Compound  Space group  Theory  Result
Ti4B2N3  P-3m1  DFT-r2SCAN  shear modulus 211 GPa; E-modulus 506 GPa
CdIr2Te4  Fd-3m, No. 227  DFT-r2SCAN  net magnetization 0.0 Bohr magnetons per atom